Simulation summary

clean (101̄0) surface of GaN, surface N atom (bonded to 3 Ga, and to C of the adsorbate; level with the adsorbate-free surface's top heavy atom) beside intact adsorbed C2H4, areal coverage of 1.01 per square nanometer by HSE06 ΔSCF on r²SCAN+rVV10 geometries (remark: its lab check passed, but had no case like this) -> N 1s core ionization energy (relative to the vacuum level of the surface with no adsorbate, calibrated using one experimental peak) 401.99 eV, N 1s core-level shift with respect to the substrate line 0.20 eV